Task: estimate the PBEsol result for Mo₃CrN₄ (P-6m2, No. 187).
Answer: formation energy -0.6 eV/atom

Q: What does r²SCAN give for the Cd₂PCl (11-20) surface (P3m1, No. 156) (d_slab = 4.3 Å)?
A: The mean distance to the nearest neighbour is 2.469 Å, the distance between the film's outermost nuclei is 3.136 Å and the shortest distance between two atoms is 2.423 Å.

Task: estimate the PBEsol result for LaPrZn₆Si₄ (P6/mmm, No. 191).
Answer: net magnetic moment 0.2 μB/atom

Q: What does LDA give for Hg substituting for Cd in CdAl2Se4 (I41/amd) (1 in 4)?
A: The substitution energy is 0.7 eV.

Q: What does MACE-MPA-0 (machine-learned potential) give for zinc-blende SnC (F-43m)?
A: The volume is 16 Å³/atom.

Task: estimate the PBE result for CdMg₂ZnSe₂Te₂ (Cmm2, No. 35).
Answer: mean electron effective mass 0.13 m_e

Task: estimate the PET-MAD-S 1.6+D3(BJ) (machine-learned potential) result for the Pb_In defect (site 1 of 4) in In₂GaAlAs₂P₂ (P1, No. 1) (1 out of 8).
Answer: substitution energy 1.3 eV

Task: estimate the PBE result for the As_Si defect (site 1 of 4) in Pt₃PdSi₄ (Pm, No. 6) (12.5% As substitution).
Answer: lattice constant a 5.686 Å, lattice constant b 3.630 Å, lattice constant c 6.058 Å, mean distance from the doped site to its 8 nearest neighbours 2.710 Å and change in volume per atom 2.180 %

Task: estimate the PW91 result for the ordered NbAs₀.₅P₀.₅ (010) surface (Imm2, No. 44) (d_slab = 6.9 Å).
Answer: work function 4.7 eV

Task: estimate the PBE result for the (100) surface of Mn2SiGe (P21) (9.2 Å film).
Answer: net magnetic moment 0.8 μB/atom

Task: estimate the PBEsol result for Heusler LuCu₂In.
Answer: formation energy -0.3 eV/atom

Task: estimate the PBE result for the neutral v_B defect in tau-Ni₂₃B₆ (supercell size: 29 atoms).
Answer: mean outward shift of the defect site's first shell of neighbours -0.010 Å and largest shift of a host atom 0.029 Å